{"compound": "Y2ScIn3Se6", "space_group": "#12", "method": "HSE06 hybrid DFT", "theoretical VBM–CBM gap [eV]": 1.01}